Calculated properties

Compound & Space group & System & Method & Remark & Result \\
\hline
monoclinic Cd$_4$ZnSSeTe$_3$ & Cm, no. 8 & - & r²SCAN & without LO-TO splitting & highest zone-center phonon 260 cm⁻¹ \\
trigonal Ga$_3$P$_2$As & P3m1, no. 156 & -1.5% biaxial strain parallel to (0001) & PET-OMAD-S (machine-learned potential) & - & energy relative to the unstrained cell 5.052 meV/atom; mean in-plane stress, positive in tension -2.644 GPa \\
tetragonal Na$_2$Rb$_2$SeTe & P4mm, no. 99 & - & PET-OMat-S (machine-learned potential) & - & formation energy -1.0 eV per atom \\
tetragonal InBSb$_2$ & P$\bar{4}$m2, no. 115 & +1.6% uniaxial strain parallel to [001] & HISS+SOC & - & density of states within about 0.2 eV of the Fermi level 0.029 states/eV per atom \\